Simulation summary

Zn3Cd2S4Se (P1, triclinic) was studied in HSE06, where its density equals 4.610 g/cm³, its mean distance to the nearest neighbour equals 2.402 Å, its lattice constant a equals 5.670 Å, its lattice constant b equals 6.904 Å, its lattice constant c equals 6.931 Å and its mean distance from Cd to its 4 nearest neighbours equals 2.555 Å.
Within r²SCAN, In8Al4P6SbAs5 (Cm, monoclinic) is found to have a density of 4.604 g/cm³, a mean distance to the nearest neighbour of 2.496 Å, a lattice constant a of 41.57 Å, a lattice constant b of 4.174 Å, a lattice constant c of 7.211 Å and a β of the conventional cell of 99.90 °.
Within r²SCAN, Cs2IrCl4I2 (I4/mmm, tetragonal) is found to have a density of 4.715 g/cm³, a mean distance to the nearest neighbour of 2.726 Å, a lattice constant a of 7.974 Å, a lattice constant c of 9.456 Å and a mean distance from I to its nearest neighbour of 2.660 Å.
AgCuAlInTe4 (I-4, tetragonal) was studied in r²SCAN, where its density equals 5.614 g/cm³, its mean distance to the nearest neighbour equals 2.643 Å, its lattice constant a equals 6.236 Å, its lattice constant c equals 12.53 Å, its mean distance from Al to its 4 nearest neighbours equals 2.648 Å and its mean distance from In to its 4 nearest neighbours equals 2.837 Å.
La2YLuO6 (R3, rhombohedral) was studied in r²SCAN, where its density equals 6.711 g/cm³, its mean distance to the nearest neighbour equals 2.260 Å, its lattice constant a equals 5.943 Å, its lattice constant c equals 15.47 Å, its mean distance from Lu to its 6 nearest neighbours equals 2.256 Å and its mean distance from Y to its 6 nearest neighbours equals 2.296 Å.
Ba2SiSe3S2 (Cm, monoclinic) was studied in GGA-PBEsol, where its density equals 4.416 g/cm³, its mean distance to the nearest neighbour equals 2.442 Å, its lattice constant a equals 8.346 Å, its lattice constant b equals 10.18 Å, its lattice constant c equals 6.732 Å and its β of the conventional cell equals 127.5 °.
Zr6TeSe5 (P-62m, hexagonal) was studied in r²SCAN, where its density equals 7.154 g/cm³, its mean distance to the nearest neighbour equals 2.750 Å, its lattice constant a equals 6.180 Å, its lattice constant c equals 7.506 Å, its mean distance from Te to its 6 nearest neighbours equals 2.871 Å and its mean distance from Se to its 6 nearest neighbours equals 2.771 Å.
YSc5Rh3Pd3 (Imm2, orthorhombic) was studied in r²SCAN, where its density equals 7.327 g/cm³, its mean distance to the nearest neighbour equals 2.786 Å, its lattice constant a equals 4.635 Å, its lattice constant b equals 13.93 Å, its lattice constant c equals 6.611 Å and its mean distance from Sc to its 8 nearest neighbours equals 2.837 Å.
Within HSE06, Cs4MgP2 (R-3m, rhombohedral) is found to have a density of 3.171 g/cm³, a mean distance to the nearest neighbour of 3.096 Å, a lattice constant a of 6.277 Å, a lattice constant c of 28.45 Å and a mean distance from P to its nearest neighbour of 2.379 Å.
Within r²SCAN, PbGe3Si14C2 (Pm, monoclinic) is found to have a density of 3.600 g/cm³, a mean distance to the nearest neighbour of 2.245 Å, a lattice constant a of 6.593 Å, a lattice constant b of 3.787 Å, a lattice constant c of 15.72 Å and a β of the conventional cell of 98.11 °.
Within HSE06, ZnAlInSiN4 (I-4) is found to have a density of 5.290 g/cm³, a mean distance to the nearest neighbour of 1.859 Å, a mean distance from Al to its 4 nearest neighbours of 1.882 Å and a mean distance from In to its 4 nearest neighbours of 2.129 Å.
La2CoIr3 (R-3m, rhombohedral) was studied in r²SCAN, where its density equals 13.86 g/cm³, its mean distance to the nearest neighbour equals 2.783 Å, its lattice constant a equals 5.464 Å, its lattice constant c equals 12.70 Å, its mean distance from Ir to its 6 nearest neighbours equals 2.701 Å and its mean distance from Co to its 6 nearest neighbours equals 2.639 Å.
Within r²SCAN, Cr3MoC2 (Fmm2, orthorhombic) is found to have a density of 7.892 g/cm³, a mean distance to the nearest neighbour of 2.157 Å, a lattice constant a of 4.709 Å, a lattice constant b of 7.070 Å, a lattice constant c of 6.976 Å and a mean distance from Cr to its 4 nearest neighbours of 2.170 Å.
Within r²SCAN+D3(BJ), Pd4Se3S5 (P3m1) is found to have a density of 6.255 g/cm³, a mean distance to the nearest neighbour of 2.420 Å, a lattice constant a of 7.258 Å, a lattice constant c of 4.788 Å, a mean distance from Se to its 3 nearest neighbours of 2.494 Å and a mean distance from S to its 3 nearest neighbours of 2.411 Å.
Al2Ga4AsP5 (P1, triclinic) was studied in r²SCAN, where its density equals 3.759 g/cm³, its mean distance to the nearest neighbour equals 2.368 Å, its lattice constant a equals 6.705 Å, its lattice constant b equals 6.706 Å, its lattice constant c equals 7.464 Å and its mean distance from Ga to its 4 nearest neighbours equals 2.379 Å.
Within r²SCAN, AgCNTe (Pnnm) is found to have a density of 4.215 g/cm³, a mean distance to the nearest neighbour of 1.649 Å, a lattice constant a of 7.673 Å, a lattice constant b of 11.53 Å, a lattice constant c of 4.658 Å and a mean distance from Te to its nearest neighbour of 2.035 Å.
Within r²SCAN, Al2In2AsSb3 (C2, monoclinic) is found to have a density of 4.947 g/cm³, a mean distance to the nearest neighbour of 2.603 Å, a lattice constant a of 13.88 Å, a lattice constant b of 6.251 Å, a lattice constant c of 6.248 Å and a β of the conventional cell of 116.4 °.
Within r²SCAN, Ta8Rh2GaSn (P422, tetragonal) is found to have a density of 14.51 g/cm³, a mean distance to the nearest neighbour of 2.633 Å, a lattice constant a of 6.370 Å, a lattice constant c of 5.194 Å, a mean distance from Ga to its 10 nearest neighbours of 2.641 Å and a mean distance from Sn to its 10 nearest neighbours of 2.781 Å.
Pt10LiPdAg4 (Cmmm, orthorhombic) was studied in r²SCAN, where its density equals 16.71 g/cm³, its mean distance to the nearest neighbour equals 2.739 Å, its lattice constant a equals 5.522 Å, its lattice constant b equals 16.26 Å, its lattice constant c equals 5.523 Å and its mean distance from Pd to its 12 nearest neighbours equals 2.757 Å.
Nb2V2N5 (Cm, monoclinic) was studied in r²SCAN, where its density equals 6.402 g/cm³, its mean distance to the nearest neighbour equals 2.012 Å, its lattice constant a equals 9.413 Å, its lattice constant b equals 4.149 Å, its lattice constant c equals 6.666 Å and its β of the conventional cell equals 134.5 °.
Within r²SCAN, Al3B2N4P (Imm2, orthorhombic) is found to have a density of 3.253 g/cm³, a mean distance to the nearest neighbour of 1.720 Å, a lattice constant a of 2.820 Å, a lattice constant b of 15.82 Å, a lattice constant c of 4.338 Å and a mean distance from B to its 3 nearest neighbours of 1.611 Å.
Be4SO3 (Imma, orthorhombic) was studied in HSE06, where its density equals 2.704 g/cm³, its mean distance to the nearest neighbour equals 1.689 Å, its lattice constant a equals 5.738 Å, its lattice constant b equals 6.823 Å, its lattice constant c equals 7.286 Å and its mean distance from O to its 4 nearest neighbours equals 1.706 Å.
PtRh2CoAl4 (C2/m, monoclinic) was studied in r²SCAN, where its density equals 9.007 g/cm³, its mean distance to the nearest neighbour equals 2.505 Å and its mean distance from Pt to its 8 nearest neighbours equals 2.616 Å.
Pt4Ni5PdCu2 (I4mm, tetragonal) was studied in GGA-PBEsol, where its density equals 14.41 g/cm³, its mean distance to the nearest neighbour equals 2.543 Å, its lattice constant a equals 3.773 Å, its lattice constant c equals 21.16 Å, its mean distance from Pd to its 12 nearest neighbours equals 2.641 Å and its mean distance from Ni to its 12 nearest neighbours equals 2.606 Å.
Within r²SCAN, TiVO4 (P212121, orthorhombic) is found to have a density of 4.305 g/cm³, a mean distance to the nearest neighbour of 1.825 Å, a lattice constant a of 5.125 Å, a lattice constant b of 5.380 Å, a lattice constant c of 9.111 Å and a mean distance from Ti to its 6 nearest neighbours of 1.963 Å.
Hf2VTe6 (C2/m) was studied in rVV10, where its density equals 7.251 g/cm³, its mean distance to the nearest neighbour equals 2.847 Å, its lattice constant a equals 15.04 Å, its lattice constant b equals 3.919 Å, its lattice constant c equals 9.577 Å and its β of the conventional cell equals 107.8 °.
Within r²SCAN, CuAu3In5Sn3 (Cm, monoclinic) is found to have a density of 9.337 g/cm³, a mean distance to the nearest neighbour of 2.786 Å, a lattice constant a of 9.273 Å, a lattice constant b of 9.266 Å, a lattice constant c of 8.030 Å and a β of the conventional cell of 125.2 °.
Sn5Ge3Te4 (Cm, monoclinic) was studied in rVV10, where its density equals 5.318 g/cm³, its mean distance to the nearest neighbour equals 2.747 Å, its lattice constant a equals 9.201 Å, its lattice constant b equals 8.802 Å, its lattice constant c equals 10.45 Å and its β of the conventional cell equals 102.7 °.
Within r²SCAN, Zr4Ti2Ge3 (Amm2) is found to have a density of 6.496 g/cm³, a mean distance to the nearest neighbour of 2.756 Å, a lattice constant a of 3.701 Å, a lattice constant b of 12.71 Å, a lattice constant c of 7.375 Å and a mean distance from Zr to its 11 nearest neighbours of 3.024 Å.
MgNi2Te3 (P6322) was studied in GGA-PBEsol, where its density equals 7.206 g/cm³, its mean distance to the nearest neighbour equals 2.687 Å, its lattice constant a equals 7.110 Å, its lattice constant c equals 5.522 Å, its mean distance from Mg to its 6 nearest neighbours equals 2.781 Å and its mean distance from Ni to its 6 nearest neighbours equals 2.716 Å.
Fe2CoNiPt2 (Amm2, orthorhombic) was studied in r²SCAN, where its density equals 13.35 g/cm³, its mean distance to the nearest neighbour equals 2.459 Å, its mean distance from Co to its 11 nearest neighbours equals 2.606 Å and its mean distance from Ni to its 11 nearest neighbours equals 2.607 Å.
Zr2VSe6 (C2/m, monoclinic) was studied in r²SCAN+D3(BJ), where its density equals 5.324 g/cm³, its mean distance to the nearest neighbour equals 2.598 Å, its lattice constant b equals 3.688 Å, its β of the conventional cell equals 106.3 ° and its mean distance from Zr to its 6 nearest neighbours equals 2.672 Å.